First-principles data

## HfSe0.75S2.25 in No. 11, disordered solid solution
DFT-HSE06 results
calculated energy gap: 1.79 eV

## CuSc0.1Ga0.9O2 in R-3m, random alloy
DFT-HSE06 results
calculated energy gap: 2.56 eV

## GdVxCr1−xO3 (x = 0.25) in No. 62, disordered solid solution
DFT-HSE06 results
calculated energy gap: 3.01 eV

## Pb2MgI6 in No. 12
r2SCAN+rVV10 results
calculated energy gap: 2.81 eV

## Ba2MgPd2 in No. 166
r2SCAN+rVV10 results
calculated energy gap: 0.00 eV

## gamma-InSe in R3m
r2SCAN+rVV10 results
calculated energy gap: 0.80 eV
experiment: band gap = 1.25 eV (γ, single crystal, 298 K, PL peak energy, exfoliated multilayer flake about 20 nm thick, photoluminescence)

## Ag2In2GeS6 in Cc
DFT-r2SCAN results
calculated energy gap: 1.38 eV
experiment: optical gap = 1.96 eV (single crystal, 300 K, at fixed absorption level 300 cm-1, optical transmission)

## LaYxIn1−xO3 (x = 0.75) in No. 62, disordered solid solution
DFT-HSE06 results
calculated energy gap: 5.66 eV

## Cs10PdP4S16 in No. 131
r2SCAN+rVV10 results
calculated energy gap: 1.66 eV

## LaxBi1−xVO4 (x = 0.375) in No. 141, disordered solid solution
DFT-HSE06 results
calculated energy gap: 4.26 eV

## Ba3V0.5As1.5O8 in R-3m, random alloy
DFT-HSE06 results
calculated energy gap: 5.68 eV

## ZnxSn1−xS (x = 0.867) in No. 216, disordered solid solution
DFT-HSE06 results
remark: The cell didn't keep the structure that is given, since its atoms moved up to 1.1 Å from their sites, so its values are those of a distorted form
calculated energy gap: 2.02 eV